Compound; Symmetry; Theory; Maximum ρλ over the transport axes [×10⁻¹⁶ Ω m²]
Ta4Rh3; P6/mmm; r2SCAN meta-GGA; 15.2